Computed values

Crystal & Symmetry & System & Theory & Result \\
\hline
MoF$_3$ (molybdenum trifluoride) & No. 167 & - & r2SCAN+U & ΔH$_f$ -2.8 eV/atom \\
NdSb$_2$ (neodymium diantimonide) & No. 64 & - & r2SCAN & λ⟨ω²⟩ 44 meV²; r2SCAN logarithmically averaged phonon energy ħω_log 9.9 meV \\
Bi$_4$Cu$_3$ThLaBa & No. 9 & temperature: 300, bands: hse06, carriers: holes, doping: 19 & r2SCAN's bands fitted to HSE06's (with spin-orbit coupling) & HSE06+SOC band gap of the bands used 0.34 eV \\
tetragonal Mo2B & I4/mcm & (101) surface & r2SCAN & γ$_{surf}$ 3.2 J m-2 \\
Tl2Ti2O7 & Fd-3m & - & r2SCAN & bulk modulus B 181 GPa \\
Cs2ErAlO4 & I-4 & - & PBE0 & ΔH$_f$ -2.7 eV/atom \\
Bi2HgSe2S2 & R-3m & - & r2SCAN+D4 & ΔH$_f$ -0.3 eV/atom \\
Pt$_3$CaS$_4$ & No. 223 & - & HSE06 & calculated VBM–CBM gap 0.4 eV \\
Os4Te3Se5 & R3 & - & a learned potential, quasi-harmonic to first order, on a structure that the potential relaxed and DFT didn't & axial thermal expansivity (1/c)(dc/dT) at 300 K from an ML potential 6.3 ppm/°C \\
LaOS & Cmce & - & derived from AMSET without the carriers' screening of phonons (r2SCAN's bands fitted to HSE06's, with spin-orbit coupling), and from the phonons' Boltzmann equation (r2SCAN) & figure of merit zT at 900 K and optimal electron doping, with κ$_l$ scaled from its 300 K value 0.59 \\
Ca$_2$O$_2$F$_2$ & No. 164 & - & HSE06 & calculated VBM–CBM gap 5.6 eV \\
LaBaTlSi$_3$O$_9$ & No. 2 & - & r2SCAN & cell volume per atom 15 Å^3/atom \\